First-principles data

CoNbGe2 [P4/nmm], (100) surface, 7.4 Å film by GGA-PBEsol → E_surf 2.01 J/m²
AlOs [Pm3̄m], (110)-oriented surface, 6.4-Å-thick slab by GGA-PBEsol → E_surf 2.70 J/m²